Compound & Symmetry & Functional & Result \\
\hline
YFe2Co2 & I4/mmm & PBE & largest atomic moment 2.47 μB; magnetisation 1.11 T; size of the spin polarisation at Fermi level 29 %; lead of parallel spins over the best other order 47 meV per magnetic atom \\
RuO(PO4) & C2/c, No. 15 & PBE & largest atomic moment 0.88 μB; magnetisation 0.00 T; lead of parallel spins over the best other order -60 meV per magnetic atom \\
AgFe2OF5 & Pmma & r²SCAN+U & largest atomic moment 3.78 μB; magnetisation 0.00 T; lead of parallel spins over the best other order -253.7 meV per magnetic atom \\
RbWF4 & P4/mbm, No. 127 & r2SCAN & largest atomic moment 1.41 μB; magnetisation 0.00 T; lead of parallel spins over the best other order -40 meV per magnetic atom \\